ZnAlON (space group P3m1, No. 156) was studied in r²SCAN, where its electronic dielectric permittivity ε_el (r2SCAN meta-GGA) equals 4.10.
Within r²SCAN+U, KNiSbO4 (space group C2, No. 5) is found to have a total magnetic moment per atom of 0.00 Bohr magnetons per atom.
Within r²SCAN+rVV10, HfTeSe (space group P3m1) is found to have a crystallographic density D_x of 7.60 g/cm^3, an E_compound − E_competing phases of 8 meV atom⁻¹, a cohesive energy of the solid of 5.22 eV atom⁻¹ and a D(E_F) of 0.03 per eV per atom.
Pd3Ag8 (space group C2/m) was studied in r²SCAN, with independent particles, where its Im(ñ) of the film at 365 nm equals 2.24 and its optical constant n of the film at a wavelength of 365 nm equals 1.58.